{"compound": "tristrontium aluminate", "space_group": "R-3", "method": "a search for other structures (HSE06, from learned potentials' guesses)", "energy of the lowest-lying other polymorph found by crystal structure prediction with respect to the given structure [meV atom⁻¹]": -33}
{"compound": "MgAuZn2", "space_group": "Cmcm", "method": "a search for other structures (r2SCAN, from learned potentials' guesses)", "energy of the lowest-lying other polymorph found by crystal structure prediction with respect to the given structure [meV atom⁻¹]": -65}